Simulation summary

| Compound | Space group | Case | Theory | Remark | Result |
|---|---|---|---|---|---|
| rutile GeO2 | - | Co_{Ge} center, charge 0, spin 1/2, about D2h symmetry, nucleus: Co with 6 O at 1.87 Å, part of the defect and with the most spin | DFT-HSE06 | not checked against measurements | quadrupole coupling eQVzz/h of ⁵⁹Co -147 MHz; field-gradient asymmetry η 0.30 |
| wurtzite AlN | P63mc | Co on Al's site, charge +1, spin 5/2, about C3v symmetry, nucleus: Co with 4 N at 1.90 Å, part of the defect and with the most spin | r2SCAN on HSE06 geometries | not checked against measurements | quadrupole coupling eQVzz/h of ⁵⁹Co 11.9 MHz |